Calculated properties

The neutral Ti vacancy in cubic InTi₃ (Pm3̄m) (32-atom supercell, In-rich conditions) was studied in r2SCAN+SOC (remark: doubtful: it includes the strain energy of another functional's geometry), where its E_f equals 1.67 eV. A neutral Ba vacancy (3-fold site) in Ba4N2HBr (R-3m) (32-atom cell, from the pure elements) was studied in DFT (r2SCAN), where its E_f equals 3.92 eV. Within MACE-MPA-0 (machine-learned potential), the neutral O vacancy (2-fold site) in monoclinic Hg₂K₂SO₃Cl₄ (P2₁/m) (24-atom host supercell, chemical potentials taken from the elemental phases) is found to have an E_f of 2.37 eV. Within hybrid DFT (HSE06), a neutral interstitial Cu atom in orthorhombic Zn₇Se₆Te (Imm2) (28-atom host supercell, chemical potentials taken from the elemental phases) (remark: doubtful: it includes the strain energy of another functional's geometry) is found to have an E_f of 2.64 eV. Neutral Ru on the Sc site (site 3 of 3) in orthorhombic Ru₆TiSc₅ (Cmmm) (36-atom host supercell, chemical potentials taken from the elemental phases) was studied in MACE-MPA-0 (machine-learned potential), where its E_f equals 1.74 eV. A neutral Te vacancy (site 4 of 9) in InSb5Te9 (P3m1) (45-atom cell, from the pure elements) was studied in DFT (LDA) (remark: doubtful: it includes the strain energy of another functional's geometry), where its E_f equals 1.58 eV. Neutral Hg on the Cd site (next to 2 S and 2 Te) in monoclinic HgCdSTe (Pm) (24-atom host supercell, chemical potentials taken from the elemental phases) was studied in hybrid DFT (HSE06) (remark: doubtful: it includes the strain energy of another functional's geometry), where its E_f equals 0.85 eV. A neutral Rb vacancy in Rb2ScInBr6 (R-3) (30-atom cell, from the pure elements) was studied in MACE-MPA-0 (machine-learned potential), where its E_f equals 3.15 eV. A neutral Mo vacancy in ZrV4Mo (F-43m) (24-atom cell, from the pure elements) was studied in DFT (r2SCAN), where its E_f equals 4.87 eV. Within MACE-MPA-0 (machine-learned potential), a neutral Y interstitial in CaY2Te3 (P-3m1) (24-atom cell, from the pure elements) is found to have an E_f of 4.15 eV. The neutral C self-interstitial in trigonal MoVTa₂C₂ (P3m1) (24-atom host supercell, chemical potentials taken from the elemental phases) was studied in PET-OMat-S (machine-learned potential), where its E_f equals -0.06 eV. Within MACE-MPA-0 (machine-learned potential), a neutral Sb-on-Zn antisite in Sr2ZnNSb (P21/m) (30-atom cell, from the pure elements) is found to have an E_f of 0.98 eV. The neutral O self-interstitial in monoclinic Zn₄Cd₂MgO₇ (Cm) (42-atom host supercell, chemical potentials taken from the elemental phases) was studied in DFT (r2SCAN) (remark: doubtful), where its E_f equals 1.19 eV. The neutral Ca vacancy (4-fold site) in orthorhombic Au₂Ca₂Ba (Cmc2₁) (30-atom host supercell, chemical potentials taken from the elemental phases) was studied in DFT-PBEsol, where its E_f equals 1.26 eV. Neutral Al on the Sb site (next to 4 Al) in monoclinic Al₄Ga₂P₃Sb₃ (Pm) (48-atom host supercell, chemical potentials taken from the elemental phases) was studied in DFT-PBEsol (remark: doubtful), where its E_f equals 1.90 eV. Within DFT (r2SCAN), neutral Al on the La site in hexagonal AlInLa (P6̄m2) (36-atom host supercell, chemical potentials taken from the elemental phases) (remark: doubtful: it includes the strain energy of another functional's geometry) is found to have an E_f of 2.50 eV. Within WC, the neutral Lu vacancy in orthorhombic AlLuO₃ (Imma) (40-atom host supercell, chemical potentials taken from the elemental phases) (remark: doubtful: it includes the strain energy of another functional's geometry) is found to have an E_f of 12.78 eV. Within DFT-PBEsol, neutral Si on the Mg site (4-fold site) in monoclinic SnMg₄SiO₈ (C2/m) (28-atom host supercell, chemical potentials taken from the elemental phases) is found to have an E_f of 3.87 eV. Within PET-OMat-S (machine-learned potential), neutral Ge on the Si site (next to 2 Ge and 2 Si) in orthorhombic Si₂GeSn (I2₁2₁2₁) (32-atom host supercell, chemical potentials taken from the elemental phases) is found to have an E_f of -0.06 eV. The neutral Fe vacancy in tetragonal FeTiK₂O₆ (P4mm) (40-atom host supercell, chemical potentials taken from the elemental phases) was studied in DFT (r2SCAN) (remark: doubtful), where its E_f equals 5.28 eV. Within DFT (r2SCAN), the neutral Na vacancy (site 2 of 2) in monoclinic PbCdNa₂O₄ (P2/m) (32-atom host supercell, chemical potentials taken from the elemental phases) is found to have an E_f of 4.05 eV. Within MACE-MPA-0 (machine-learned potential), the neutral Pd vacancy in rhombohedral ZnNiPd₂Sc₄ (R3̄m) (32-atom host supercell, chemical potentials taken from the elemental phases) is found to have an E_f of 2.33 eV. The neutral Al vacancy (next to 2 P and 2 Sb) in orthorhombic Al₃P₂Sb (Imm2) (54-atom host supercell, chemical potentials taken from the elemental phases) was studied in DFT (r2SCAN), where its E_f equals 3.14 eV. Within hybrid DFT (HSE06), the neutral C vacancy in orthorhombic Zr₄CO (Pnc2) (24-atom host supercell, chemical potentials taken from the elemental phases) (remark: doubtful: it includes the strain energy of another functional's geometry) is found to have an E_f of 1.72 eV.